Task: estimate the B3LYP-D4/C-PCM result for the second intermediate in the aqueous cleavage of the Ge-O bond of GeF3-OSiH3 (a cluster model of SiGe's oxide) by F⁻ (3 further explicit waters, etchant at 1 mol/L, associative path; at this point: adduct).
Answer: Ge-O distance (bond to the leaving group) 1.846 Å

Q: What does B3LYP-D4/C-PCM give for the second intermediate in the aqueous cleavage of the Ge-O bond of Ge(OGeH3)(OH)2-OGeH3 (a cluster model of GeO2) by water (3 further explicit waters, in pure water, associative path; at this point: adduct)?
A: The Ge-O distance (bond to the leaving group) is 1.837 Å.

Task: estimate the B3LYP-D4/C-PCM result for the third transition state in the aqueous cleavage of the Ge-O bond of Ge(OH)2F-OSiH3 (a cluster model of SiGe's oxide) by H2O2 (keeping its O-O bond) (3 further explicit waters, etchant at 1 mol/L, associative path; at this point: Ge-O breaks).
Answer: Ge-O distance (bond to the leaving group) 2.818 Å and magnitude of the imaginary frequency 58 cm-1

Q: What does B3LYP-D4/C-PCM give for the intermediate in the aqueous cleavage of the Ge-O bond of Ge(OH)3-OGe(OH)3 (a cluster model of GeO2) by HO2⁻ (keeping its O-O bond) (3 further explicit waters, etchant at 1 mol/L, associative path; at this point: adduct)?
A: The Ge-O distance (bond to the leaving group) is 1.879 Å.

Q: What does B3LYP-D4/C-PCM give for the second transition state in the aqueous cleavage of the Ge-O bond of GeF3-OSiH3 (a cluster model of SiGe's oxide) by HCl (3 further explicit waters, etchant at 1 mol/L, its parts already together, associative path; at this point: Ge-O forms and H transfer)?
A: The Ge-O distance (bond to the leaving group) is 1.814 Å, the magnitude of the imaginary frequency is 51 cm-1, the Ge-O distance (forming bond) is 3.270 Å and the angle between the forming bond and the bond to the leaving group is 70 degrees.

Task: estimate the B3LYP-D4/C-PCM result for the first intermediate in the aqueous cleavage of the Ge-O bond of GeCl(OH)2-OGeH3 (a cluster model of GeO2) by H2O2 (keeping its O-O bond) (3 further explicit waters, etchant at 1 mol/L, associative path; at this point: adduct).
Answer: Ge-O distance (bond to the leaving group) 1.785 Å